First-principles data

HSE06 predicts that WMo (Fd-3m, #227) (remark: doubtful: it includes the strain energy of another functional's geometry) has a formation energy of 0.00 eV/atom.

r2SCAN predicts that a H_i⁰ center in YRuPdSi2 (I-4m2, #119) (calculated in a cell of 25 atoms) has a DOS within ~0.4 eV of EF of 0.403 states/eV per atom.

WC gives a Bi_Si center in Li2CdSiO4 (Pmn2_1, #31) (site fraction 1/4) a M_tot per cell of 0.937 μB and a largest local spin magnetic moment μ_spin of 0.142 μB.

r2SCAN predicts that a (100) slab of Cs2HfCl4Br2 (C2/m, #12) (19.1-Å-thick slab) has a specific surface energy of 0.12 J m⁻².

r²SCAN+D3(BJ) predicts that a N_i⁰ center in Sc5InN6 (Pmmm, #47) (48-atom supercell, elemental reference states) has a formation energy E_f of 3.79 eV.

HSE03 predicts that a (0001) slab of TaPd3 (P6_3/mmc, #194) (11.5-Å-thick slab) (remark: doubtful: it includes the strain energy of another functional's geometry) has a specific surface energy of 1.76 J m⁻².

SCAN+rVV10 gives a (0001) slab of Au6GeBi2 (P-3m1, #164) (5.8-Å-thick slab) (remark: doubtful) a DOS within ~0.2 eV of EF of 0.356 states/eV per atom.

HSE06 predicts that a film with its surfaces parallel to the (10-11) planes of Ni2AuIn4 (slab thickness of about 7 Å, surface indexed in the ordered cell) has a DOS within ~0.2 eV of EF of 0.408 states/eV per atom.

MACE-MPA-0 (machine-learned potential) predicts that a (100) slab of La3Zn2Sn2 (Immm, #71) (8.9-Å-thick slab) has a specific surface energy of 0.87 J m⁻².

PBEsol predicts that a (010) slab of Zr2NiS4 (Cm, #8) (5.5-Å-thick slab) has an IP of 4.63 eV.

In experiments on RbFeSe2 (C2/c), the ordered moment is 2.66 μB (for Fe, moment perpendicular to chain). r²SCAN+rVV10 predicts that RbFeSe2 (C2/c, #15) has a largest local spin magnetic moment μ_spin of 3.429 μB.

HSE06 gives a Cl_Se center (next to 1 Ag and 3 Pt) in Pt2AgSe4 (P2/m, #10) (site fraction 1/16) (remark: doubtful: it includes the strain energy of another functional's geometry) a substitution energy of 0.94 eV.

r2SCAN predicts that MgBeSnPbP4 (I-4, #82) has an average volume per atom of 22.9 Å3/atom.

EV93 gives FeCuSbAsO6 (R3, #146) (remark: doubtful: the gap is so narrow that the bands may be crossed or inverted) a computed band-gap energy of 0.06 eV.

r2SCAN predicts that a Ni_Au center in Y3AuZn2 (P-3m1, #164) (site fraction 1/6) has a substitution energy of 1.27 eV.

LDA predicts that RbCl2F (Cm, #8) (remark: doubtful) has a direction-averaged hole mass mh (harmonic mean) of 4.248 m_0.

LDA gives Ti4RhPd (P4/mmm, #123) (remark: doubtful: it includes the strain energy of another functional's geometry) a formation energy of -0.55 eV/atom.

N12 predicts that a (100) slab of Tl2HgGeTe4 (I-42m, #121) (4.2-Å-thick slab) (remark: doubtful: it includes the strain energy of another functional's geometry) has a specific surface energy of 0.14 J m⁻².

vdW-DF-C09 predicts that a (001) slab of LiInSi2O6 clinopyroxene (10.1-Å-thick slab) has a conduction band minimum below the vacuum level of 4.55 eV.

r2SCAN gives a (10-10) slab of Cu4Zn3Al2 (P-3m1, #164) (10.8-Å-thick slab) a DOS within ~0.2 eV of EF of 0.308 states/eV per atom.

LDA predicts that a (110) slab of IrNi3CuAl5 (P4mm, #99) (8.2-Å-thick slab) has a work function of 4.83 eV.

HSE06 gives La5Ag4Sn (P4/mmm, #123) a DOS within ~0.2 eV of EF of 0.753 states/eV per atom.

r2SCAN predicts that a neutral Si-on-Ge antisite (6-fold site) in SnGe3Si2N8 (C2/m) (28-atom cell, from the pure elements) has a formation energy E_f of -2.41 eV.

optB88-vdW predicts that a neutral H interstitial in Nb2IrSi2 (C2/m) (30-atom cell) has a DOS within ~0.4 eV of EF of 0.482 states/eV per atom.

r²SCAN+D3(BJ) predicts that Sb4SeSTe4 (Pm, #6) has an average volume per atom of 30.8 Å3/atom.

r2SCAN gives Sc3Rh2Al (P4/mmm, #123) a lattice parameter a of 3.249 Å and a c-axis lattice parameter of 9.932 Å.

OFR2 gives a neutral Sr interstitial in Sr3MgAg8 (Cm) (36-atom cell) (remark: doubtful: a label or description may not fit the structure that was computed) a DOS within ~0.4 eV of EF of 0.491 states/eV per atom.

PBEsol gives an Au_Pt center in Zr2PtSi2 (P4/mbm, #127) (site fraction 1/6) a substitution energy of 1.38 eV.

SCAN+rVV10 predicts that a (100) slab of Ta2Ru5As (Pbam, #55) (13.5-Å-thick slab) (remark: doubtful: it includes the strain energy of another functional's geometry) has a specific surface energy of 3.03 J m⁻².

optB88-vdW predicts that TiNb5W2Co4 (I4/mmm) (remark: doubtful: it includes the strain energy of another functional's geometry) has a formation energy referenced to the P4/mmm phases of Ti3WCo2 and Nb3WCo2 of -2.246 meV atom⁻¹.

PET-OMat-S (machine-learned potential) gives Ta2WMo8 (C2/m) an average volume per atom of 16.2 Å3/atom.

r2SCAN gives Ca substituting for Ti in TiSi2 (P3212) (1 in 9) a lattice parameter a of 4.776 Å, a c-axis lattice parameter of 6.658 Å, an average bond length at the dopant site (10 nearest neighbors) of 2.844 Å and a relative change in volume per atom of 4.469 %.